Computed values

[r²SCAN+rVV10] ordered In0.125Al0.875N (Cm), neutral aluminum vacancy defect (Vac_Al) (site 2 of 5), pure-element reservoirs, 32-atom supercell (remark: doubtful: it includes the strain energy of another functional's geometry): E_f = 9.13 eV
[HSE06 hybrid DFT] Ta6Nb2CN3 (P2/m), neutral Ta vacancy (site 1 of 3), 24-atom cell, from the pure elements (remark: doubtful: it includes the strain energy of another functional's geometry): E_f = 4.53 eV
[r²SCAN+D3(BJ)] Ca4PtBiO (I4mm), neutral oxygen vacancy defect (Vac_O), pure-element reservoirs, 35-atom supercell (remark: doubtful: it includes the strain energy of another functional's geometry): E_f = 6.41 eV
[DFT-LDA] Co4AgSe8 (I-4m2), neutral silver-on-cobalt antisite defect (Ag_Co), pure-element reservoirs, 26-atom supercell (remark: doubtful: it includes the strain energy of another functional's geometry): E_f = 1.23 eV
[MACE-MPA-0 (machine-learned potential)] Mn2CrGeS6 (R3), neutral manganese vacancy defect (Vac_Mn) (site 1 of 2), pure-element reservoirs, 30-atom supercell: E_f = 1.73 eV
[r²SCAN+rVV10] CrIn2Se4 (Imma), neutral indium-on-selenium antisite defect (In_Se) (next to 2 Cr and 2 In), pure-element reservoirs, 28-atom supercell (remark: doubtful: it includes the strain energy of another functional's geometry): E_f = 2.13 eV
[LDA+SOC] AgAuSn (F-43m), neutral gold vacancy defect (Vac_Au), pure-element reservoirs, 24-atom supercell (remark: doubtful: it includes the strain energy of another functional's geometry): E_f = 1.45 eV
[MACE-MPA-0 (machine-learned potential)] LaZrGe (P4/nmm), neutral Zr interstitial, 24-atom cell, from the pure elements: E_f = 2.01 eV
[r2SCAN meta-GGA] MoVS3Se (Pmm2), neutral sulfur-on-selenium antisite defect (S_Se), pure-element reservoirs, 24-atom supercell (remark: doubtful: it includes the strain energy of another functional's geometry): E_f = -0.45 eV
[HSE06 hybrid DFT] BaCuN (P-1), neutral hydrogen interstitial (H_i), pure-element reservoirs, 36-atom supercell: E_f = 0.11 eV
[r²SCAN+SOC] Hf3Zr3In (P6_3/m), neutral hafnium-on-indium antisite defect (Hf_In), pure-element reservoirs, 28-atom supercell (remark: doubtful: it includes the strain energy of another functional's geometry): E_f = 0.63 eV
[r2SCAN meta-GGA] ZrRuSi (Cc), neutral silicon vacancy defect (Vac_Si) (next to 6 Ru and 3 Zr), pure-element reservoirs, 36-atom supercell: E_f = 3.10 eV
[r2SCAN meta-GGA] Sc7AlN8 (P2/m), neutral Sc vacancy (site 3 of 5), 32-atom cell, from the pure elements: E_f = 10.36 eV
[HSE06 hybrid DFT] Pd3AuBi2Sb6 (R-3), neutral bismuth vacancy defect (Vac_Bi), pure-element reservoirs, 48-atom supercell (remark: doubtful: it includes the strain energy of another functional's geometry): E_f = 1.26 eV
[r2SCAN meta-GGA] La9AlSn2 (P4/mmm), neutral Al-on-La antisite (site 1 of 4), 24-atom cell, from the pure elements: E_f = -0.43 eV
[DFT (PBEsol)] V2TaNbO8 (Cmm2), neutral oxygen vacancy defect (Va_O) (site 1 of 4), pure-element reservoirs, 24-atom supercell: E_f = 5.75 eV